- TaSiC₂ in P3m1, neutral carbon-site vacancy (V_C) (next to 3 Si and 1 Ta), supercell size: 36 atoms: r²SCAN density of states N(E) averaged over approximately E_F ± 0.4 eV 0.377 states/eV per atom
- WSiC₂ in P3m1, carbon-site nitrogen (N_C) (next to 3 Si and 1 W), 1 out of 18: r²SCAN density of states N(E) averaged over approximately E_F ± 0.4 eV 0.315 states/eV per atom
- bcc W: r²SCAN density of states N(E) averaged over approximately E_F ± 0.4 eV 0.410 states/eV per atom
- AuAg₃Cu₈Sn₄ in Cm, silver-site platinum (Pt_Ag) (next to 1 Ag, 7 Cu and 4 Sn), 1 out of 6: r²SCAN density of states N(E) averaged over approximately E_F ± 0.4 eV 0.282 states/eV per atom